ωB97X-D3(BJ) run on gas-phase protolysis MnCp2 + HCl → MnCpCl + CpH (remark: a ground state's spin is unsure) finished: Mn–C interatomic distance for the bond that reacts in the first reactant = 2.39 Å, MBO of the reacting Mn–C bond in reactant 1 = 1.41, Hirshfeld atomic charge on manganese in reactant 1 = 0.37 e